DFT results

cubic Au₂Si (space group Fm-3m, No. 225), Si-site As (As_{Si}), 1 in 16 | LDA | average DOS within approximately ±0.4 eV of the Fermi level: 0.366 states/eV per atom
monoclinic SrReO₃ (space group C2/m, No. 12) | HSEsol+SOC | computed VBM–CBM gap: 1.74 eV